{"compound": "Ni8MnFe3", "space_group": "C2/m", "method": "PBEsol", "mean distance from the Mn site to its 12 nearest neighbours [Å]": 2.488}